Calculated properties

Compound	Symmetry	Functional	Remark	Mixing energy relative to Co₃Ni and Co₃Pd in the P6̄m2 structure [meV atom⁻¹]
Co6NiPd	Pmm2	r²SCAN	doubtful: it includes the strain energy of another functional's geometry	3.029